Calculated properties

At the PBE0 level, vacancy-ordered double perovskite Rb2PtBr6 shows a calculated largest energy gap near the Fermi level of 3.082 eV and a calculated gap between the highest occupied and lowest unoccupied levels of 3.082 eV.
According to PBE+D3(BJ), a neutral N vacancy (site 6 of 8) in GeSi2N4 [Pm] (calculated in a cell of 28 atoms) has a calculated largest energy gap near the Fermi level of 1.621 eV and a calculated gap between the highest occupied and lowest unoccupied levels of 0.000 eV.
At the HSE06@PBE level, Li2ZrWO6 [R3] shows a calculated largest energy gap near the Fermi level of 4.966 eV and a calculated gap between the highest occupied and lowest unoccupied levels of 4.966 eV.
At the mBJ level, a neutral S-on-Ru antisite defect in laurite (RuS2) (calculated in a cell of 24 atoms) shows a calculated largest energy gap near the Fermi level of 0.510 eV and a calculated gap between the highest occupied and lowest unoccupied levels of 0.000 eV. Experimentally, RuS2 (pyrite, Pa-3) has a band gap of 1.25 eV (n-type).